First-principles data

With PET-OMat-S (machine-learned potential), we obtain for Ti4CoCu3 [Pmm2] a formation energy from the elements of -0.2 eV per atom. With PBEsol+DMFT, we obtain for Mo5S2Se4Te4 [P3m1, #156] a long-time d-shell moment in the paramagnet (maximum over sites) of 0.196 Bohr magnetons, a largest instantaneous d-shell moment m_inst of 1.819 Bohr magnetons and a mass enhancement m*/m of 1.137. Calculations on NbV2Ge [Ama2] (on the lattice of NbV2Si) with MS1 yield a density of electronic states g(E) within roughly 0.2 eV on either side of the Fermi level of 1.186 states/eV per atom. Calculations on RhCu2Al4 [C2/m, #12] with PET-OMat-S (machine-learned potential) yield a formation energy from the elements of -0.3 eV per atom. With MACE-MPA-0 (machine-learned potential), we obtain for Co5Fe3 [Cmmm, #65] (remark: without LO-TO splitting) a highest phonon wavenumber at q = 0 (without LO–TO splitting) of 267 cm^-1. With DFT (PBEsol), we obtain for Sr2Ni6Sn [C2/m, #12] (uniaxial strain ∥ [100]: -1%) a volume per atom of 16 Å^3/atom. Calculations on La8Cu2Ag [C2/m] (-2.4% biaxial strain in the (010) plane, other dimensions held) with r2SCAN meta-GGA yield a density of electronic states g(E) within roughly 0.4 eV on either side of the Fermi level of 0.967 states/eV per atom, a strain-induced change in total energy of 10.03 meV/atom and a mean in-plane stress (negative in compression) of -2.149 GPa. Calculations on Ti4PtNiAl6 [Imm2, #44] ((001) in-plane biaxial strain of -0.5%) with vdW-DF-cx yield a density of electronic states g(E) within roughly 0.4 eV on either side of the Fermi level of 0.701 states/eV per atom. Calculations on SnHBr3 [P63, #173] with MVS yield an average electron effective mass of 1.19 m_0. With MACE-MPA-0 (machine-learned potential), we obtain for PbV2O6 [P-31m, #162] a lowest optical phonon frequency at Γ (imaginary shown as negative) of -169.1 cm^-1. Calculations on In2STe2 [P2/m, #10] with r2SCAN+D3(BJ) yield a density of electronic states g(E) within roughly 0.2 eV on either side of the Fermi level of 0.304 states/eV per atom. Calculations on WCr4Mo2 [R-3m, #166] with MACE-MPA-0 (machine-learned potential) yield a volume per atom of 14 Å^3/atom. Calculations on D03 Fe3Al with PBEsol+DMFT yield a long-time d-shell moment in the paramagnet (maximum over sites) of 2.211 Bohr magnetons and a largest instantaneous d-shell moment m_inst of 2.538 Bohr magnetons. Calculations on Fe5Pt4Ni [P4/mmm, #123] with HSE06 hybrid DFT yield a volume per atom of 14 Å^3/atom. With DFT-LDA, we obtain for C12H8N2Se4 [P-1, #2] an average electron effective mass of 0.50 m_0. Calculations on CrTiBr5 [Immm, #71] with r2SCAN meta-GGA yield a formation energy from the elements of -1.2 eV per atom. With DFT-LDA, we obtain for Zr2Ir2Zn [P4/mbm, #127] (remark: doubtful: it includes the strain energy of another functional's geometry) a formation energy from the elements of -0.6 eV per atom. Calculations on Pd2PtCd2O8 [C2/m, #12] (at the lattice parameters of Pd2PtZn2O8) with r2SCAN meta-GGA yield a mean NN distance of 1.980 angstrom and a mean distance between the cadmium site and the 5 closest atoms of 2.177 angstrom. With HSE06 hybrid DFT, we obtain for YRu3AlSn [P63/mmc, #194] ((0001) in-plane biaxial strain of +3.6%) a density of electronic states g(E) within roughly 0.4 eV on either side of the Fermi level of 0.642 states/eV per atom. With MACE-MPA-0 (machine-learned potential), we obtain for Mn6IrCo [P4/mmm, #123] a single-crystal elastic constant C44 of 154.2 GPa, a Poisson's ratio (Voigt–Reuss–Hill average) of 0.166, a polycrystalline longitudinal elastic wave velocity vl of 4.999 km s⁻¹, an aggregate shear-wave velocity VS of 3.164 km s⁻¹ and a Debye temperature (elastic) of 457.1 K. Calculations on BaNiO3 [P63mc] (+1.5% biaxial strain in the (0001) plane) with DFT (PBEsol) yield an εzz (z normal to the (0001) plane) of -0.369 %. With r2SCAN meta-GGA, we obtain for CoNiFe6 [Cmmm, #65] (sheared by +2.25% between the [010] and [100] axes) a net magnetic moment μ of 2.3 Bohr magnetons per atom. Calculations on Ta4ZnGaC2 [P-6m2, #187] with DFT (PBEsol) yield a calculated bandgap of 0.0 eV. Calculations on thortveitite-type In2Si2O7 (uniaxial strain ∥ [001]: -1%) with r2SCAN+D3(BJ) yield a calculated minimum vertical band gap of 3.565 eV. Calculations on BiAlB2O6 [C2, #5] (sheared by +3.38% between the [100] and [010] axes) with GLLB-SC yield an average electron effective mass of 0.95 m_0. With HSE06 hybrid DFT, we obtain for LuSbO4 [P21/c, #14] (at the lattice parameters of LuBiO4) a mean NN distance of 2.030 angstrom and a mean distance between the antimony site and the 6 closest atoms of 2.018 angstrom. With TM, we obtain for BaIrSnO6 [P312, #149] a calculated bandgap of 0.0 eV. Calculations on Ba3Nb2ZrO9 [P-3m1] with r2SCAN meta-GGA yield a volumetric mass density of 6.526 g/cm³, a mean NN distance of 2.223 angstrom, a lattice constant a of 5.847 angstrom, a lattice parameter c of 7.158 angstrom and a mean distance between the zirconium site and the 6 closest atoms of 2.112 angstrom. Calculations on Np2Te5 [P42/nmc, #137] with r2SCAN+SOC yield a net magnetic moment μ of 0.9 Bohr magnetons per atom. With HSE06 hybrid DFT, we obtain for LiZr3O6 [Cm, #8] a calculated bandgap of 0.0 eV. With PET-OMAD-S (machine-learned potential), we obtain for V2CrRuN4 [P3m1, #156] (uniaxial strain ∥ [1-100]: -3.6%) a strain-induced change in total energy of 16.03 meV/atom and a uniaxial stress (tension positive) of -17.56 GPa. Calculations on HfO2 [Pa-3] with DFT (PBEsol) yield a median optical excitation energy of 8.193 eV.